First-principles data

Na$_2$InBiCl$_6$ in R3
functional: DFT-r2SCAN
calculated band gap: 3.35 eV

C$_{12}$H$_{18}$Cd$_2$Cl$_4$N$_6$S$_2$ in P$\bar{1}$
functional: HSE06+D3
calculated band gap: 4.31 eV